Relaxed structures from a DFT study of a recoiling N atom in BN; hexagonal BN structure, bonded to 3 B, 192-atom cell at 0 K, at r2SCAN+rVV10's lattice, 57° from pointing at a bonded neighbour, on a line that passes 0.1 Å from the B atom 2.9 Å ahead

They can include metastable forms, forms that only their symmetry keeps from distorting, and reference structures, such as a clean host or a free molecule. Many lattices were held, and may come from another functional. Learned potentials proposed many of the starting structures, and made any amorphous part.

A supercell after a recoil (96 B and 96 N atoms), relaxed in r2SCAN:
192
Lattice="0 0 12.9958 7.4954 8.6549 6.4979 -7.4954 8.6549 6.4979" pbc="T T T"
B 0.043 1.484 1.61
B 0.003 2.793 4.824
N 1.294 3.533 4.787
B 1.328 5.015 4.831
B 3.848 5.075 4.811
N 2.583 5.769 4.838
B -2.417 2.975 4.876
N -1.154 3.651 4.865
B -3.64 5.127 4.888
B -1.14 5.096 4.872
N -4.887 5.844 4.888
N -2.385 5.83 4.884
N 0.111 5.794 4.864
N -3.706 5.089 8.117
B -4.956 5.811 8.113
B -2.457 5.81 8.118
N -4.955 7.252 8.103
N -2.456 7.25 8.084
N 0.043 7.253 8.117
N 5.043 7.26 8.148
B -6.204 7.976 8.113
B -3.706 7.971 8.082
B -1.207 7.971 8.085
B 1.292 7.974 8.123
B 3.791 7.977 8.141
B 6.291 7.977 8.129
N -6.205 9.416 8.095
N -3.706 9.412 8.066
N -1.207 9.412 8.065
N 1.292 9.415 8.101
N 3.791 9.419 8.123
N 6.289 9.419 8.115
B -4.956 10.134 8.091
B -2.458 10.131 8.062
B 0.042 10.132 8.083
B 2.541 10.136 8.113
B 5.04 10.139 8.12
B -0.028 1.498 8.23
N -2.463 2.925 8.18
N 0.035 2.925 8.245
B -1.212 3.65 8.198
N -1.208 5.089 8.156
N 1.29 5.096 8.223
N 3.796 5.106 8.227
B 0.043 5.812 8.164
B 2.543 5.816 8.203
N 2.542 7.257 8.154
N 2.552 2.965 8.296
B 1.303 3.654 8.255
B -3.572 9.413 11.172
N -4.823 10.113 11.159
N -2.34 10.145 11.187
B -4.893 11.538 11.225
B -2.381 11.586 11.241
N -3.648 12.29 11.235
B -3.597 5.09 11.342
N -4.843 5.807 11.314
B -4.828 7.241 11.346
B -2.338 7.256 11.315
N -3.581 7.969 11.274
N -1.093 7.986 11.316
B -1.097 9.428 11.276
N 0.141 10.158 11.327
B 0.117 11.601 11.334
N -1.136 12.315 11.309
B -1.14 13.756 11.35
N 0.127 1.502 11.396
B -2.364 2.93 11.401
B 0.141 2.947 11.413
N -1.111 3.657 11.411
N 1.392 3.674 11.421
B -1.1 5.1 11.395
B 1.403 5.117 11.418
B 3.914 5.147 11.411
N -2.347 5.814 11.358
N 0.15 5.829 11.405
N 2.655 5.849 11.42
B 0.156 7.272 11.371
B 2.66 7.289 11.404
B 5.19 7.356 11.405
N 1.404 8 11.383
N 3.911 8.025 11.402
N 6.456 8.134 11.408
B 1.391 9.442 11.367
B 3.89 9.459 11.388
B 6.451 9.626 11.358
N 2.633 10.171 11.382
N 5.129 10.196 11.372
B 2.606 11.611 11.38
N 1.36 12.329 11.368
N 3.844 12.342 11.387
B 1.362 13.771 11.378
N -2.397 14.464 11.351
N 0.11 14.486 11.378
N -6.057 7.964 11.531
B -5.752 9.313 11.945
N -5.771 9.862 13.24
B -4.916 10.207 14.387
N -2.457 2.926 14.617
N 0.041 2.926 14.604
B -1.207 3.647 14.613
B 1.291 3.644 14.601
N -3.707 5.087 14.626
N -1.21 5.09 14.618
N 1.289 5.087 14.606
N 3.786 5.084 14.594
B -4.955 5.803 14.636
B -2.458 5.814 14.628
B 0.04 5.81 14.617
B 2.537 5.806 14.607
N -4.961 7.249 14.634
N 2.535 7.249 14.624
N -2.46 7.255 14.645
N 0.04 7.252 14.627
B -3.703 7.992 14.633
B -1.209 7.976 14.644
B 1.287 7.974 14.629
N -6.287 9.372 14.567
N -3.687 9.421 14.63
N 1.287 9.416 14.637
B 0.04 10.14 14.647
B 2.53 10.139 14.645
N 0.043 11.583 14.637
N 2.537 11.581 14.635
B 1.288 12.304 14.626
B 3.784 12.304 14.641
N 1.291 13.746 14.619
B 0.042 14.468 14.631
N 0.044 15.91 14.624
N 5.029 7.246 14.661
B -6.225 7.905 14.661
B 3.779 7.97 14.652
B 6.27 7.962 14.712
N -1.203 9.417 14.663
N 3.775 9.414 14.666
B -2.453 10.14 14.668
B 5.011 10.14 14.705
N -2.453 11.588 14.68
B -3.702 12.318 14.748
B -1.209 12.305 14.654
N -1.205 13.749 14.65
B -2.453 14.474 14.672
N 6.255 9.41 14.754
B 0.117 7.247 17.874
B 2.599 7.227 17.87
B -4.878 7.285 17.877
B -2.379 7.274 17.876
B 5.106 7.253 17.882
N -6.128 8.002 17.871
N -3.625 8.002 17.875
N -1.126 7.986 17.878
N 1.363 7.97 17.879
N 3.852 7.964 17.887
N 6.358 7.984 17.895
B -6.114 9.447 17.89
B -3.618 9.449 17.873
B -1.122 9.435 17.876
B 1.371 9.421 17.882
B 3.864 9.413 17.899
B 6.369 9.428 17.904
N 2.621 10.144 17.887
N 5.118 10.14 17.909
N -4.864 10.171 17.887
N -2.365 10.169 17.875
N 0.128 10.156 17.88
B -4.85 11.618 17.894
B -2.356 11.618 17.882
B 0.133 11.605 17.874
B 2.629 11.591 17.874
N -1.106 12.345 17.878
N 1.384 12.322 17.867
N 3.885 12.305 17.871
N -3.597 12.35 17.9
B -1.095 13.797 17.879
B 1.39 13.77 17.852
N -2.327 14.547 17.904
N 0.152 14.521 17.869
B 0.175 15.978 17.935
N -4.956 11.577 21.083
N -2.459 11.572 21.061
N 0.041 11.575 21.088
N 2.54 11.578 21.111
B -3.709 12.295 21.077
B -1.212 12.289 21.086
B 1.29 12.294 21.112
B 3.789 12.3 21.117
N -1.216 13.73 21.122
N 1.288 13.737 21.139
B -2.463 14.456 21.122
B 0.03 14.438 21.163
N 0.022 15.881 21.216
B 0.116 15.929 24.383

A supercell after a recoil (96 B and 96 N atoms), relaxed in r2SCAN:
192
Lattice="0 0 12.9958 7.4954 8.6549 6.4979 -7.4954 8.6549 6.4979" pbc="T T T"
B 0.088 1.453 1.548
B 0.045 2.906 4.883
B -2.441 2.968 4.88
N -1.177 3.645 4.881
N 1.276 3.608 4.888
B -3.678 5.125 4.884
B -1.174 5.108 4.884
B 1.305 5.071 4.887
B 3.811 5.091 4.889
N -4.924 5.843 4.887
N -2.422 5.831 4.884
N 0.069 5.818 4.886
N 2.553 5.808 4.887
N -6.162 9.387 8.005
N -3.661 9.387 8.006
B -4.91 10.11 8.004
N -2.413 2.896 8.13
B -1.164 3.617 8.148
N -3.663 5.06 8.105
N -1.164 5.059 8.127
B -4.913 5.782 8.096
B -2.414 5.782 8.105
B 0.086 5.781 8.135
N -4.912 7.224 8.067
N -2.413 7.223 8.078
N 0.085 7.223 8.116
N 2.584 7.224 8.137
N 5.083 7.224 8.123
B -6.161 7.946 8.052
B -3.662 7.947 8.052
B -1.164 7.944 8.093
B 1.334 7.944 8.125
B 3.833 7.944 8.126
B 6.332 7.944 8.094
N -1.164 9.386 8.082
N 1.334 9.387 8.121
N 3.833 9.387 8.124
N 6.332 9.387 8.086
B -2.414 10.108 8.053
B 0.084 10.108 8.106
B 2.583 10.108 8.125
B 5.082 10.108 8.106
B 0.087 1.453 8.206
N 0.085 2.896 8.182
B 1.337 3.617 8.202
N 1.335 5.06 8.162
N 3.833 5.061 8.169
B 2.584 5.78 8.155
N -4.953 10.177 10.576
N 0.074 1.516 11.379
B -2.425 2.955 11.379
B 0.076 2.96 11.378
N -1.175 3.679 11.378
N 1.328 3.684 11.377
B -3.672 5.122 11.373
B -1.175 5.125 11.374
B 1.328 5.128 11.375
B 3.836 5.14 11.375
N -4.924 5.842 11.371
N -2.425 5.845 11.372
N 0.077 5.847 11.373
N 2.583 5.853 11.376
B -4.916 7.285 11.372
B -2.435 7.295 11.373
B 0.072 7.292 11.375
B 2.58 7.294 11.376
B 5.096 7.321 11.374
N -6.171 8.024 11.375
N -3.683 8.003 11.372
N -1.177 8.009 11.376
N 1.33 8.011 11.376
N 3.84 8.021 11.376
N 6.365 8.076 11.372
B -6.034 9.47 11.38
B -3.731 9.472 11.374
B -1.194 9.454 11.38
B 1.323 9.453 11.38
B 3.833 9.455 11.377
B 6.357 9.506 11.375
N -2.436 10.175 11.381
N 0.071 10.171 11.382
N 2.583 10.173 11.38
N 5.103 10.184 11.376
B -4.928 11.535 11.386
B -2.429 11.611 11.387
B 0.069 11.612 11.386
B 2.567 11.614 11.382
N -3.68 12.317 11.389
N -1.176 12.333 11.389
N 1.322 12.334 11.386
N 3.817 12.335 11.38
B -1.181 13.773 11.387
B 1.32 13.777 11.385
N -2.434 14.486 11.386
N 0.071 14.497 11.385
N -4.959 10.173 12.188
B 1.337 3.617 14.546
N -2.413 2.896 14.613
N 0.086 2.896 14.564
B -1.163 3.617 14.595
N -3.663 5.06 14.637
N -1.164 5.059 14.613
N 1.335 5.06 14.581
N 3.833 5.061 14.577
B -4.912 5.782 14.649
B -2.413 5.782 14.636
B 0.086 5.781 14.607
B 2.584 5.78 14.589
N 0.085 7.223 14.627
N 2.584 7.224 14.607
N 5.083 7.224 14.623
B 1.334 7.944 14.62
B 3.833 7.944 14.62
N 1.334 9.387 14.626
N 3.833 9.387 14.623
B 0.084 10.108 14.64
B 2.583 10.108 14.622
B 5.082 10.109 14.64
N 0.084 11.551 14.637
N 2.583 11.551 14.618
B -1.166 12.271 14.648
B 1.333 12.272 14.621
B 3.832 12.273 14.618
N -1.165 13.715 14.633
N 1.334 13.715 14.608
B -2.414 14.435 14.637
B 0.084 14.435 14.608
N 0.085 15.879 14.584
N -4.912 7.224 14.681
N -2.413 7.223 14.663
B -6.161 7.946 14.698
B -3.662 7.947 14.697
B -1.164 7.945 14.651
B 6.332 7.944 14.652
N -6.162 9.387 14.749
N -3.661 9.387 14.749
N -1.164 9.386 14.664
N 6.332 9.388 14.661
B -4.91 10.11 14.75
B -2.415 10.108 14.697
N -2.414 11.551 14.685
B -3.663 12.273 14.701
N -4.912 11.555 14.755
B -4.923 7.288 17.88
B -2.423 7.281 17.88
B 0.072 7.271 17.882
B 2.563 7.257 17.883
B 5.064 7.273 17.883
N -6.172 8.008 17.88
N -3.671 8.005 17.878
N -1.174 7.998 17.88
N 1.319 7.992 17.883
N 3.812 7.99 17.883
N 6.315 8.001 17.882
B -1.173 9.446 17.876
B 1.322 9.44 17.88
B 3.817 9.437 17.882
B 6.319 9.445 17.88
B -6.169 9.452 17.878
B -3.67 9.452 17.877
N -4.918 10.175 17.878
N -2.419 10.174 17.874
N 0.075 10.168 17.876
N 2.57 10.164 17.881
N 5.067 10.164 17.881
B -4.916 11.621 17.876
B -2.418 11.62 17.873
B 0.076 11.615 17.872
B 2.573 11.61 17.876
N -3.664 12.348 17.874
N -1.169 12.345 17.871
N 1.325 12.335 17.872
N 3.822 12.332 17.875
B -1.164 13.792 17.87
B 1.327 13.78 17.87
N -2.405 14.53 17.872
N 0.082 14.516 17.869
B 0.102 15.96 17.871
N -4.911 11.554 20.994
B -3.663 12.273 21.045
N -2.414 11.551 21.06
N 0.084 11.551 21.105
N 2.583 11.551 21.124
B -1.166 12.271 21.094
B 1.333 12.272 21.121
B 3.832 12.273 21.122
N -1.164 13.715 21.108
N 1.334 13.715 21.132
B -2.413 14.435 21.104
B 0.084 14.436 21.134
N 0.085 15.879 21.159
B 0.072 15.94 24.379
